MnGaIO6 [P-31c]
functional: r2SCAN
shortest I–O bond length: 1.89 Å
shortest Ga–O bond length: 1.98 Å
shortest Mn–O bond length: 2.21 Å

Sr3Zn2Si3 [Cmcm]
functional: r2SCAN
reflectivity at 450 nm: 44 %
reflectivity at 550 nm: 44 %
reflectivity at 633 nm: 42 %
reflectivity at 650 nm: 42 %

La2CoMnO6 [C2/m]
functional: r²SCAN+U
site-resolved magnetic moment (Co): 2.51 μ_B
site-resolved magnetic moment (Mn): 2.76 μ_B

Pd2Pt9Au [P4/mmm]
functional: r2SCAN
shortest Pd–Pt bond length: 2.77 Å
Pt–Pt nearest-neighbor distance: 2.77 Å
shortest Pt–Au bond length: 2.79 Å

BaAlUO5 [C2/c]
functional: HSE06
maximum absolute local magnetic moment on U (atomic-sphere integration): 0.87 μ_B

Li5Au2Tl [I4/mmm]
functional: r2SCAN
mean Bader basin volume V_Bader of Li: 3.7 Å³
mean Bader basin volume V_Bader of Au: 32.2 Å³
mean Bader basin volume V_Bader of Tl: 50.9 Å³

BaMg4AgIn2 [R-3m]
functional: r2SCAN
heat of formation: -0.2 eV per atom

C11b TaNi2
functional: r2SCAN
CIELAB lightness L*: 77
a* coordinate in CIELAB color space: 1
CIELAB yellow-blue coordinate b*: -6
C*ab: 6

YAg3Ni4O12 [Im-3]
functional: r²SCAN+U
main component Vzz of the EFG tensor at Ag: 6.82 ×10²¹ V/m²
(Vxx − Vyy)/Vzz at the Ag site: 0.73
main component Vzz of the EFG tensor at Y: 0.00 ×10²¹ V/m²
main component Vzz of the EFG tensor at Ni: -1.20 ×10²¹ V/m²
(Vxx − Vyy)/Vzz at the Ni site: 0.00
Ni quadrupolar coupling magnitude: 4.69 MHz

RaAl2Sb2O7 [R32]
functional: r²SCAN shifted to the HSE06 gap
direct absorption edge (α = 1 μm⁻¹): 4.79 eV
calculated absorption onset energy minus bandgap: 0.28 eV
direct absorption edge (α = 10 μm⁻¹): 4.80 eV
direct absorption coefficient at 589 nm: 0.00 per μm
ideal solar cell efficiency for a 0.5 μm thick absorber with direct absorption only: 0.0 %

C12H17NOZn [P-1]
functional: r²SCAN+rVV10
mean Bader effective charge QB of N: -1.28 e
mean Bader effective charge QB of H: 0.01 e
mean Bader effective charge QB of Zn: 1.07 e
mean Bader effective charge QB of C: 0.10 e
mean Bader effective charge QB of O: -1.25 e

Ba2AlCrTe5 [Cmc21]
functional: r²SCAN+rVV10
m*h,a: 0.42 m_0
hole eff. mass (c direction): 0.65 m_0
hole mass along the b-axis: 42 m_0

Tl2OsO2F4 [C2/m]
functional: r2SCAN
hole effective mass mh* at 11° from [100]: 8.7 m_0
hole mass along the b-axis: 9.9 m_0
hole effective mass at 11° from the c* axis: 31 m_0

CaTi(SO4)3 [R3c]
functional: r2SCAN
K0: 63 GPa

Zn2GeF6 [P-31m]
functional: r²SCAN shifted to the HSE06 gap
direct absorption edge (α = 1 μm⁻¹): 5.35 eV
calculated absorption onset energy minus bandgap: 0.44 eV
direct absorption edge (α = 10 μm⁻¹): 5.72 eV
direct absorption coefficient at 589 nm: 0.00 per μm
ideal solar cell efficiency for a 0.5 μm thick absorber with direct absorption only: 0.0 %

MgPdAl [Imma]
functional: r2SCAN
remark: metallic, and in good metals electrons carry most of the heat
Pugh's ratio B/G: 1.76
compressional wave velocity: 6.03 km s⁻¹
shear sound velocity: 3.43 km s⁻¹
average sound speed v_avg: 3.81 km s⁻¹
Debye temperature: 446 K
glass limit of κ_lat: 1.1 W/(m·K)